Simulation summary

Task: estimate the PBEsol+D3 result for LiO2I (P42/ncm).
Answer: ΔEf -1.18 eV atom⁻¹

Q: What does TPSS give for Cd3S2Te (Immm) (remark: doubtful: it includes the strain energy of another functional's geometry)?
A: The ΔEf is -0.41 eV atom⁻¹.